Computed values

formula, space group, system, theory, remark, ΔE_sub [eV]
LaPt4Ag, "F-43m, cubic", "gold replacing silver, 1/4 substitution", PBEsol, -, 0.0
MgSc6Ir5, "C2/m, monoclinic", "platinum replacing iridium (site 1 of 3), 1/10 substitution", r2SCAN+rVV10, -, -0.4
pyrite-type platinum pernitride, -, "chlorine replacing platinum, 1/8 substitution", optB88-vdW, doubtful: it includes the strain energy of another functional's geometry, 5.1
CdHg3STe3, "Amm2, orthorhombic", "indium replacing cadmium, 1/4 substitution", r²SCAN, -, 0.6
Sr3Fe2CoO9, "P-3m1, trigonal", "lanthanum replacing strontium (site 1 of 2), 1/9 substitution", WC, doubtful: it includes the strain energy of another functional's geometry, -2.7
Sc2InAl3N6, "Pmm2, orthorhombic", "mercury replacing aluminum (site 3 of 3), 1/12 substitution", HSE06, -, 7.6
orthorhombic lanthanum lutetium oxide, -, "yttrium replacing lutetium, 1/8 substitution", HSE06, -, 0.0
Cr23C6, Fm-3m, "Re substituting for Cr (12-fold site), 1 in 23", r2SCAN+rVV10, -, 0.3
ZrNi2Al5, I4/mmm, "Hf substituting for Zr, 1 in 5", optB86b-vdW, doubtful: it includes the strain energy of another functional's geometry, 0.4
B2 rhodium aluminide, -, "lead replacing rhodium, 1/16 substitution", r²SCAN, -, 6.1
Mg2RuGa3, "R-3m, rhombohedral", "aluminum replacing gallium, 1/12 substitution", r2SCAN+D3(BJ), -, -0.1
Zr6Bi2As, "P31m, trigonal", "yttrium replacing zirconium (11-fold site), 1/18 substitution", LDA, doubtful: it includes the strain energy of another functional's geometry, -0.5
SiO2, P1, "V substituting for Si (site 2 of 4), 1 in 16", HSE06, doubtful: it includes the strain energy of another functional's geometry, 1.6
Mg2Au3Bi, "P4/mmm, tetragonal", "arsenic replacing bismuth, 1/4 substitution", HSE06, doubtful: it relaxed to a cell whose proportions differ from the given one's by over 8%, 0.6
IrCo2Pt, "P4/nmm, tetragonal", "silver replacing platinum, 1/8 substitution", PBEsol, -, 1.1
Li8N2Te, "I41md, tetragonal", "bismuth replacing tellurium, 1/4 substitution", r2SCAN+D3(BJ)-ATM, -, 2.5
HfSnS3Se, "P-1, triclinic", "chlorine replacing sulfur (site 1 of 3), 1/12 substitution", HSE06+D3(BJ), doubtful: it includes the strain energy of another functional's geometry, 0.2
Sc2ZnO4, "R3m, rhombohedral", "fluorine replacing oxygen (site 2 of 4), 1/16 substitution", LDA, doubtful: it includes the strain energy of another functional's geometry, 1.6
CaCo2Ga3, "Cmcm, orthorhombic", "germanium replacing gallium (9-fold site), 1/12 substitution", SG4, doubtful: it includes the strain energy of another functional's geometry, -0.1
manganese distannide, "I4/mcm, tetragonal", "beryllium replacing tin, 1/16 substitution", mBEEF, doubtful: it includes the strain energy of another functional's geometry, 1.2
Ba3Zn2P4, "C2/m, monoclinic", "indium replacing zinc, 1/8 substitution", vdW-DF-cx, doubtful: it includes the strain energy of another functional's geometry, 0.3
AgCu8, "I4/mmm, tetragonal", "magnesium replacing silver, 1/5 substitution", r²SCAN, -, -0.7
Ge7S2Se2Te3, "Cm, monoclinic", "tin replacing germanium (site 6 of 7), 1/28 substitution", HSE06, doubtful: it includes the strain energy of another functional's geometry, -0.3
PbAt2, "C2/m, monoclinic", "iodine replacing astatine, 1/24 substitution", PET-MAD-S 1.6 (machine-learned potential), doubtful: it includes the strain energy of another functional's geometry, -0.2